Simulation summary

The reaction Al-O + CH3OH → Al-OCH3 + H-O of one molecule with one Al-O bond in vitreous Al2O3 (local geometry of one bond selected for a low transition state: length 1.73 Å, Al–O–Al angles involving it 127° and 134°, 4 O nearest neighbours at the attacked Al, 3 Al at the leaving O) was studied in rev-vdW-DF2 on r²SCAN+rVV10 geometries (remark: barely checked against measurements; a learned potential made the glass; other bonds change too; probably about 0.2 eV too low, to judge by coupled cluster on molecules; the search is unsure in glasses with a metal; the attacked bond doesn't fully break; includes a lasting rearrangement of the glass), where its reaction barrier measured from the free molecule and the empty glass equals 1.59 eV.
The reaction HfCp(NMe2)3 → C11H22HfN3* + H* (by C-H scission; HfCp(NMe2)3 = (cyclopentadienyl)tris(dimethylamido)hafnium) at a full inhibitor layer of 1,2,4-triazole (bound by triazole → C2H3N3*; 3.8 per nm²), less one molecule per cell, on bare (0001) face of ruthenium (1.57 nm² surface unit cell) was studied in r²SCAN+rVV10 (remark: not checked against measurements), where its ΔE‡ relative to the separated reactants equals -0.46 eV, its barrier height measured from the adsorbed state equals 0.88 eV, its transition-state energy difference between the inhibited and uninhibited surfaces (inhibited − uninhibited, each at its best site) equals 2.59 eV and its energy change of reaction from isolated reactants to adsorbed products equals -1.43 eV.
The reaction [C5H7O2]* + Ru(PhEt)(Et-chd) → [C5H7O2]Ru(PhEt)* + Et-chd (Ru(PhEt)(Et-chd) = (1-ethyl-1,4-cyclohexadiene)(ethylbenzene)ruthenium) at a full inhibitor layer of acetylacetone (enol) (bound by Hacac + NH2* → C5H7O2* + NH3; 3.4 per nm²) on a-Si3N4 with an areal density of 4.3 per nm² for NH2 and 4.3 per nm² for NH (1.16 nm² surface unit cell) was studied in r²SCAN+rVV10 (remark: not checked against measurements; from a constrained structure, not a true saddle; its edge-sharing tetrahedra may be unusually reactive; one patch of a glass that a learned potential made; the products lie above the transition state; the slab has a lower form), where its ΔE‡ relative to the separated reactants equals 1.32 eV.
Within rev-vdW-DF2//r²SCAN+rVV10, the reaction O-[C5H13O2Si]* + HfCp(NMe2)3 → O-Hf(C5H5)(NMe2)2* + [C5H13O2Si]NMe2 (HfCp(NMe2)3 = (cyclopentadienyl)tris(dimethylamido)hafnium) at a full inhibitor layer of trimethoxy(propyl)silane (bound by Si(nPr)(OMe)3 + H* → SiC5H13O2* + CH4O; 2.8 per nm²), less one molecule per cell, on a-SiO2 slab with 4.1 surface OH per nm² (1.45 nm² surface unit cell) (remark: not checked against measurements; an unconfirmed saddle; one patch of a glass that a learned potential made; the slab has a lower form) is found to have a ΔE‡ relative to the separated reactants of 1.79 eV and a barrier height measured from the adsorbed state of 2.64 eV.
Within RPBE//r²SCAN+rVV10, the reaction HfCp2Cl2 → HfC10H8Cl* + H* + H* + Cl* (in which further bonds part too; HfCp2Cl2 = dichlorobis(cyclopentadienyl)hafnium) on bare W(110) (1.13 nm² cell) (remark: r2SCAN+rVV10 missed its lab check on barriers; other bonds change too; the saddle covers only part of the step; the saddle may be that of another motion) is found to have a ΔE‡ relative to the separated reactants of 0.70 eV and a highest energy barrier from a minimum lying on the path itself of 2.27 eV.
The reaction [C5H7O2]* + Ru(dmbd)(CO)3 → [C5H7O2]Ru(dmbd)(CO)2* + CO (Ru(dmbd)(CO)3 = tricarbonyl(2,3-dimethylbutadiene)ruthenium) at a full inhibitor layer of acetylacetone (enol) (bound by Hacac → C5H7O2* + ½ H2; 3.4 per nm²), less one molecule per cell, on clean (100) surface of TiN (1.78 nm² surface unit cell) was studied in rev-vdW-DF2//r²SCAN+rVV10 (remark: not checked against measurements; from a constrained structure, not a true saddle), where its ΔE‡ relative to the separated reactants equals 2.66 eV.
The reaction MoCl5 → MoCl4* + Cl* at a full inhibitor layer of acetylacetone (enol) (bound by Hacac → C5H7O2* + ½ H2; 3.3 per nm²) on bare Mo(110) (1.54 nm² cell) was studied in r²SCAN+rVV10 (remark: not checked against measurements; the top may be a constrained point on the way into the layer), where its ΔE‡ relative to the separated reactants equals -0.92 eV.